As measured, In0.5Al0.5N (alloy, wurtzite, P63mc) has an optical gap of 2.56 eV (film, sputtered on sapphire, degenerate n-type 10^20-10^21 cm-3, Burstein-Moss shifted). trigonal ordered In₀.₅Al₀.₅N in P3m1, no. 156 was studied in r2SCAN, where its theoretical smallest direct gap equals 0.931 eV.